DFT results

Formula & Method & Remark & Highest filled level measured from the bulk valence band maximum [eV] & Lowest unoccupied state energy referenced to the bulk conduction-band minimum [eV] \\
\hline
Σ43 (335)[1-10] symmetric tilt grain boundary in diamond-cubic Si & DFT-PBEsol & from thin grains and few k-points, so it can be tenths of an eV off; may depend on the cell's size & -0.13 & 0.11 \\
the Σ19 (331)[1-10] symmetric tilt grain boundary in diamond-cubic Ge & DFT-r2SCAN & from thin grains and few k-points, so it can be tenths of an eV off & -0.09 & -0.16 \\
Σ99 (557)[1-10] symmetric tilt grain boundary in rock-salt MgO & DFT-PBEsol & from thin grains and few k-points, so it can be tenths of an eV off; the two grains' band edges are offset, which narrows the gap & 0.38 & -0.73 \\
Σ83 (735)[11-2] symmetric tilt grain boundary in diamond-cubic C & DFT-r2SCAN & from thin grains and few k-points, so it can be tenths of an eV off & -0.24 & -0.09 \\
(-212) twin plane in monoclinic HfO$_2$ & DFT-PBEsol & from thin grains and few k-points, so it can be tenths of an eV off; the two grains' band edges are offset, which narrows the gap; may depend on the cell's size & 0.05 & 0.12 \\